Calculated properties

MgAs$_{2}$O$_{6}$ (P$\bar{3}$1m) / r²SCAN / incompressibility 152 GPa